Rh2Si [Pnma], Si on Rh's site, site of multiplicity 4 and symmetry .m., lowest such form found; PBEsol + dilute-defect thermodynamics (remark: not checked against measurements); E_f^eff (300 °C, stoichiometric) 2.64 eV; effective formation energy at 300 °C with 0.2 at.% excess Rh 4.18 eV; effective formation energy at 300 °C with 0.2 at.% excess Si 0.02 eV
nickel silicide Ni₃Si [Pm3̄m, No. 221], Ni_{Si}; r2SCAN + dilute-defect thermodynamics (remark: not checked against measurements; uses lower magnetic states in which it wasn't relaxed); E_f^eff (300 °C, stoichiometric) 0.99 eV; effective formation energy at 300 °C with 0.2 at.% excess Ni 0.00 eV; effective formation energy at 300 °C with 0.2 at.% excess Si 1.99 eV
palladium silicide Pd₂Si [P6̄2m, No. 189], Pdᵢ, non-split, open-site interstitial, lowest E_f of those found; RPBE + dilute-defect thermodynamics (remark: not checked against measurements; the crystal distorts easily, so it may depend on the cell); E_f^eff (300 °C, stoichiometric) 0.70 eV; effective formation energy at 300 °C with 0.2 at.% excess Pd 0.21 eV; effective formation energy at 300 °C with 0.2 at.% excess Si 0.97 eV
intermetallic ZrAl [Cmcm, No. 63], antisite–interstitial pair (Zr_Al + Al_i), lowest-energy structure identified; r2SCAN + dilute-defect thermodynamics (remark: not checked against measurements; uses lower magnetic states in which it wasn't relaxed); E_f^eff (300 °C, stoichiometric) 3.60 eV; effective formation energy at 300 °C with 0.2 at.% excess Al 4.28 eV; effective formation energy at 300 °C with 0.2 at.% excess Zr 2.92 eV
titanium silicide Ti₅Si₃ [P6₃/mcm, No. 193], antisite–interstitial pair (Ti_Si + Si_i), lowest-energy structure identified; PBEsol + dilute-defect thermodynamics (remark: not checked against measurements); E_f^eff (300 °C, stoichiometric) 2.45 eV; effective formation energy at 300 °C with 0.2 at.% excess Si 3.32 eV; effective formation energy at 300 °C with 0.2 at.% excess Ti 1.91 eV
NiSi2 [Fm-3m], interstitial Si, in an open site, not as a dumbbell, lowest such form found; RPBE + dilute-defect thermodynamics (remark: not checked against measurements; which defect holds an off-stoichiometry is unsure); E_f^eff (300 °C, stoichiometric) 3.34 eV; effective formation energy at 300 °C with 0.2 at.% excess Ni 3.66 eV; effective formation energy at 300 °C with 0.2 at.% excess Si 2.99 eV
intermetallic Re₂Al [I4/mmm, No. 139], Al_{Re}; PBEsol + dilute-defect thermodynamics (remark: not checked against measurements); E_f^eff (300 °C, stoichiometric) 1.41 eV; effective formation energy at 300 °C with 0.2 at.% excess Al 0.00 eV; effective formation energy at 300 °C with 0.2 at.% excess Re 2.82 eV
molybdenum silicide Mo₅Si₃ [I4/mcm, No. 140], V_{Si}, site of multiplicity 4 and symmetry 422; r2SCAN + dilute-defect thermodynamics (remark: this method missed its lab check on diffusion in compounds); E_f^eff (300 °C, stoichiometric) 1.52 eV; effective formation energy at 300 °C with 0.2 at.% excess Mo 0.81 eV; effective formation energy at 300 °C with 0.2 at.% excess Si 2.58 eV
nickel silicide NiSi [Pnma, No. 62], antisite–interstitial pair (Si_Ni + Ni_i), lowest-energy structure identified; PBEsol + dilute-defect thermodynamics (remark: not checked against measurements); E_f^eff (300 °C, stoichiometric) 2.88 eV; effective formation energy at 300 °C with 0.2 at.% excess Ni 3.75 eV; effective formation energy at 300 °C with 0.2 at.% excess Si 1.66 eV
intermetallic Al₃Lu [Pm3̄m, No. 221], V_{Al}; PBEsol + dilute-defect thermodynamics (remark: the same calculation in r2SCAN missed its lab check on diffusion in compounds); E_f^eff (300 °C, stoichiometric) 1.37 eV; effective formation energy at 300 °C with 0.2 at.% excess Al 1.77 eV; effective formation energy at 300 °C with 0.2 at.% excess Lu 0.85 eV
PtAl [P213], interstitial Pt, in an open site, not as a dumbbell, lowest such form found; PBEsol + dilute-defect thermodynamics (remark: not checked against measurements); E_f^eff (300 °C, stoichiometric) 4.14 eV; effective formation energy at 300 °C with 0.2 at.% excess Al 5.29 eV; effective formation energy at 300 °C with 0.2 at.% excess Pt 3.36 eV
intermetallic PtAl₂ [Fm3̄m, No. 225], Ptᵢ, non-split, open-site interstitial, lowest E_f of those found; r2SCAN + dilute-defect thermodynamics (remark: not checked against measurements); E_f^eff (300 °C, stoichiometric) 0.50 eV; effective formation energy at 300 °C with 0.2 at.% excess Al 1.49 eV; effective formation energy at 300 °C with 0.2 at.% excess Pt 0.00 eV
intermetallic Al₃Sc [Pm3̄m, No. 221], Alᵢ, near-⟨100⟩ Al-Al split interstitial on the Al site; RPBE + dilute-defect thermodynamics (remark: not checked against measurements); E_f^eff (300 °C, stoichiometric) 2.88 eV; effective formation energy at 300 °C with 0.2 at.% excess Al 2.51 eV; effective formation energy at 300 °C with 0.2 at.% excess Sc 3.26 eV
intermetallic Pt₂Al₃ [P3̄m1, No. 164], Pt_{Al}, site symmetry -3m., multiplicity 1; PBEsol + dilute-defect thermodynamics (remark: not checked against measurements); E_f^eff (300 °C, stoichiometric) 2.83 eV; effective formation energy at 300 °C with 0.2 at.% excess Al 4.52 eV; effective formation energy at 300 °C with 0.2 at.% excess Pt 0.81 eV
intermetallic ScAl [Pm3̄m, No. 221], Sc_{Al}; RPBE + dilute-defect thermodynamics (remark: not checked against measurements); E_f^eff (300 °C, stoichiometric) 0.70 eV; effective formation energy at 300 °C with 0.2 at.% excess Al 1.74 eV; effective formation energy at 300 °C with 0.2 at.% excess Sc 0.00 eV
tantalum silicide TaSi₂ [P6₂22, No. 180], V_{Si}; PBEsol + dilute-defect thermodynamics (remark: the same calculation in r2SCAN missed its lab check on diffusion in compounds); E_f^eff (300 °C, stoichiometric) 2.10 eV; effective formation energy at 300 °C with 0.2 at.% excess Si 3.15 eV; effective formation energy at 300 °C with 0.2 at.% excess Ta 1.03 eV